Simulation summary

ordered Ga0.4Al0.6As0.6Sb0.4 (R3m) by PBEsol => formation energy per atom -0.25 eV/atom